ordered Ga0.8Al0.2P0.2As0.8 [R3m, rhombohedral], -1% biaxial strain in the (0001) plane by SevenNet-0+D3(BJ) (machine-learned potential) => cell volume per atom 22.0 A^3/atom
HfTiO4 [P-4m2] by DFT (r2SCAN) => cell volume per atom 10.4 A^3/atom